1. HfZr2Sb in I-4: DFT (r2SCAN) V/N 23 Å³/atom
2. (111) SeTe₃ surface in C2/m, #12: r2SCAN+rVV10 γ_surf 0.2 J/m^2
3. NaCo₂Al₉ intermetallic in P6/mmm, #191: DFT (r2SCAN) magnetic moment 0.0 μB per atom
4. Ni16SnSi15O48 in P1: r2SCAN+U, without spin-orbit coupling, at 300 K electron DOS mass 10.45 m0, density of states effective mass of holes m_dh 4.52 m0
5. B₄C in Cm, #8, Cr dopant on a B site (CrB): the study of a defect (r2SCAN, against HSE06's band edges) ΔE_f of the defect at midgap under optimal growth conditions for its formation 2.98 eV
6. lanthanum vanadium oxide LaV₃O₉ in P2₁/m, #11, W dopant on a vanadium site (W_{V}): r2SCAN, against HSE06's band edges donor transition level below the conduction band minimum 0.87 eV, deepest defect transition level, from the nearer of the VBM and CBM 0.87 eV, defect emission peak energy 2.56 eV, classical capture barrier 2.11 eV
7. Hf₂O₇Y₂ pyrochlore: hybrid DFT (HSE06) V/N 13 Å³/atom
8. Co₅Ni₇ intermetallic in Cmmm, #65, (201) facet: DFT (r2SCAN) WF 5.0 eV